{"compound": "S at the symmetric Σ9 (114)[1-10] tilt GB in Cu (fcc)", "system": "replacing Cu, 3.69 solute atoms per nm²", "method": "LAK + Landauer transport", "remark": "the same calculation in r2SCAN missed its lab check on pure metals' clean boundaries; a lower structure may exist; may not be converged", "Δγ_GB (specific resistance change from the clean GB) [fΩ m²]": 0.36, "area-specific resistance [fΩ m²]": 0.483, "mean electron reflection probability [%]": 35.3, "Landauer–Büttiker conductance per unit area [×10¹⁵ S/m²]": 0.7311}
{"compound": "O at the Σ11 (113)[1-10] symmetric tilt grain boundary in bcc Mo", "system": "interstitial, 1.01 solute atoms per nm²", "method": "LAK + Landauer transport", "remark": "the same calculation in r2SCAN missed its lab check on pure metals' clean boundaries; may not be converged", "Δγ_GB (specific resistance change from the clean GB) [fΩ m²]": 0.087, "area-specific resistance [fΩ m²]": 0.997, "mean electron reflection probability [%]": 53.9, "Landauer–Büttiker conductance per unit area [×10¹⁵ S/m²]": 0.5412}